Computed values

At the r2SCAN level, scandium magnesium manganese carbide (Sc₂MgMnC) (P4/mmm) shows an average Bader volume of Sc of 13.0 Å^3, an average Bader volume of Mg of 19.3 Å^3, an average Bader volume of Mn of 23.9 Å^3 and an average Bader volume of C of 16.0 Å^3.
According to r2SCAN+rVV10, Fr2HgCl2F2 (I4/mmm) has an average Bader volume of Fr of 38.7 Å^3, an average Bader volume of Hg of 18.8 Å^3, an average Bader volume of Cl of 32.9 Å^3 and an average Bader volume of F of 15.0 Å^3.
At the r2SCAN+rVV10 level, C₂₂H₃₆N₆NiO₂S₄ (P1̄) shows an average Bader volume of N of 13.6 Å^3, an average Bader volume of H of 6.3 Å^3, an average Bader volume of Ni of 13.3 Å^3, an average Bader volume of C of 8.5 Å^3, an average Bader volume of O of 17.6 Å^3 and an average Bader volume of S of 27.1 Å^3.
At the r2SCAN+U level, Sr2FeSbO6 (I4/m) shows an average Bader volume of Sr of 15.7 Å^3, an average Bader volume of Fe of 7.3 Å^3, an average Bader volume of Sb of 8.6 Å^3 and an average Bader volume of O of 12.9 Å^3.
At the r2SCAN level, barium lutetium oxide (Ba₃Lu₄O₉) (R3) shows an average Bader volume of Ba of 24.7 Å^3, an average Bader volume of Lu of 12.0 Å^3 and an average Bader volume of O of 15.1 Å^3.
At the r2SCAN+rVV10 level, Y₂SiBr₂ (P3̄m1) shows an average Bader volume of Y of 16.0 Å^3, an average Bader volume of Si of 34.3 Å^3 and an average Bader volume of Br of 38.1 Å^3.
At the r2SCAN level, Au7In3 (P-1) shows an average Bader volume of Au of 21.0 Å^3 and an average Bader volume of In of 16.9 Å^3.
According to r2SCAN, vanadium palladium silicide (V₆PdSi) (Pm3̄) has an average Bader volume of V of 11.4 Å^3, an average Bader volume of Pd of 19.6 Å^3 and an average Bader volume of Si of 18.0 Å^3.